Ba1 N8 O1 Si6 [Imm2], C dopant on a N site (C_{N}), crystallographic site 4d, (x, y, z) = (0, 0.31, 0.81) | DD-RSH-CAM | (0/-) level relative to the valence band maximum 2.46 eV | (0/-) level's depth below the conduction band minimum 4.27 eV
neodymium oxychloride [P4/nmm], N dopant on an O site (N_{O}) | r2SCAN with HSE06 band edges (remark: 4f levels left out) | (3+/2+) level relative to the valence band maximum 0.72 eV | (3+/2+) level's depth below the conduction band minimum 5.35 eV | (2+/0) level relative to the valence band maximum 1.96 eV | (2+/0) level's depth below the conduction band minimum 4.11 eV | (0/-) level relative to the valence band maximum 2.33 eV | (0/-) level's depth below the conduction band minimum 3.74 eV
Cu2 Hg1 Se4 Si1 [Pmn21], Cr dopant on a Cu site (Cr_{Cu}) | r2SCAN with HSE06 band edges | (+/0) level relative to the valence band maximum 0.80 eV | (+/0) level's depth below the conduction band minimum 0.25 eV
Br7 Nb3 S1 [P3m1], vacant Nb site (Vac_{Nb}) | DFT-HSE06 (remark: further charges may be stable) | (0/-) level relative to the valence band maximum 0.75 eV | (0/-) level's depth below the conduction band minimum 0.85 eV